amorphous SiO2 with 4.1 OH/nm², band of the O-H stretch of hydrogen-bonded OH bonded to Si (one mode per cell) at the reacting site before the step O-H* + O-Ru(C5H5)* → (O)2Ru* + CpH (earlier: RuCp2 binds at O-H and loses Cp as CpH), lateral cell size 1.5 nm²
functional: rev-vdW-DF2
remark: not checked against measurements; one small patch, and a learned potential made the glass
infrared intensity per cell for polarization perpendicular to the surface: 10 km/mol

adsorbate-free W(110), band of the antisymmetric Mo-Cl stretch of Cl bonded to Mo and W (one mode per cell) at the reacting site after the step MoCl5 → MoCl4* + Cl*, lateral cell size 1.1 nm²
functional: rev-vdW-DF2
remark: not checked against measurements; the product may have lower forms
infrared intensity per cell for polarization perpendicular to the surface: 0.0 km/mol

hydroxyl-terminated α-Al2O3(0001) (15.3 μ-OH/nm²), band of the antisymmetric Ru-C stretch of CH bonded to two C and Ru (2 modes per cell) at the reacting site after the step O-H* + RuCp2 → O-Ru(C5H5)* + CpH, lateral cell size 1.4 nm²
functional: DFT (PBEsol)
remark: not checked against measurements; the product may have lower forms; less sure, as it couples to atoms that were held
infrared intensity per cell for polarization perpendicular to the surface: 1.0 km/mol

β-Si3N4(0001) covered with NH2 (6.0 nm⁻²) and NH (6.0 nm⁻²), band of the Mo-N stretch of NH2 bonded to Mo (one mode per cell) at the reacting site after the step N-MoF5* + NH3 → N-MoF4(NH2)* + HF (earlier: MoF6 binds at N-H and loses F as HF; one surface proton had also moved), lateral cell size 1.5 nm²
functional: rev-vdW-DF2
remark: not checked against measurements; the product may have lower forms
infrared intensity per cell for polarization perpendicular to the surface: 47 km/mol

amorphous InGaZnO4 with 6.9 OH/nm², band of the O-H stretch of hydrogen-bonded OH bonded to Ga and In (one mode per cell) at the reacting site after the step O-GaMe2* + H2O → O-GaMe(OH)* + CH4 (earlier: GaMe3 binds at O-H and loses Me as CH4), lateral cell size 1.2 nm²
functional: DFT (PBEsol)
remark: not checked against measurements; one small patch, and a learned potential made the glass; the product may have lower forms; rough, from few k-points
per-cell infrared absorption intensity summed over x and y in the surface plane: 1500 km/mol

Si(100)-(2×1) with the dangling bond of each dimer atom saturated by H, band of the skeletal bend at C bonded to two C and Si (mixed with the skeletal bend at CH bonded to two C; one mode per cell) at the reacting site after the step Si-H* + SiPh(OMe)3 → Si-SiPh(OMe)2* + MeOH, lateral cell size 1.2 nm²
functional: rev-vdW-DF2
remark: not checked against measurements; the product may have lower forms
infrared intensity per cell for polarization perpendicular to the surface: 0.2 km/mol

hydroxylated monoclinic HfO2(001) (bridging OH density 7.6 nm⁻²), band of the Hf-Cl stretch of Cl bonded to Hf (one mode per cell) at the reacting site after the step O-H* + (O)2HfCl2* → (O)3HfCl* + HCl (earlier: HfCl4 binds at O-H and loses Cl as HCl, then the grafted group loses Cl as HCl to another O-H; one surface proton had also moved), lateral cell size 1.1 nm²
functional: rev-vdW-DF2
remark: not checked against measurements; the product may have lower forms
infrared intensity per cell for polarization perpendicular to the surface: 23 km/mol

Ge(100)-2×1 saturated with one OH and one H per dimer (OH groups aligned on one side of the row), band of the Hf-O stretch of O bonded to Ge and Hf (mixed with the motion of the slab's own bonds; Ge-O stretch of O bonded to Ge and Hf; 2 modes per cell) at the reacting site after the step O-H* + Hf(NEtMe)4 → O-Hf(NEtMe)3* + HNEtMe, lateral cell size 1.3 nm²
functional: r2SCAN+rVV10
remark: not checked against measurements; the product may have lower forms
infrared intensity per cell for polarization perpendicular to the surface: 3.8 km/mol

bare Ru(0001), band of the symmetric Ru-O stretch of O bonded to three Ru (the higher in wavenumber of 2 such; one mode per cell) at the reacting site after the step RuO4 → RuO3* + O*, 1.0 nm² cell
functional: rev-vdW-DF2
remark: not checked against measurements; the product may have lower forms
infrared intensity per cell for polarization perpendicular to the surface: 1.5 km/mol